Task: estimate the LAK ΔSCF on r2SCAN geometries result for a Zn atom (with a share of the trapped electrons; neighbours O at 1.96 and 2.01 Å; nearest metal Ga at 2.51 Å; 1.53 Å from the defect) at an O vacancy (charge 0; the missing O was bonded to 1 In, 2 Ga and 1 Zn; nearest metals Zn at 1.5 Å, Ga at 1.7 Å, Ga at 2.3 Å, In at 2.4 Å and Ga at 3.7 Å) in amorphous InGaZnO4 of low density (5.53 g/cm³) (remark: not checked against measurements; a learned potential made the glass).
Answer: Zn 2p binding energy relative to the average for zinc in the defect-free film 0.18 eV